First-principles data

crystal & theory & remark & reaction energy at infinite separation of the adsorbed species [eV] \\
\hline
SiCl(CH3)2* → SiClCH3* + CH3* on Ru(0001) & RPBE//rev-vdW-DF2 & not checked against measurements & -0.23 \\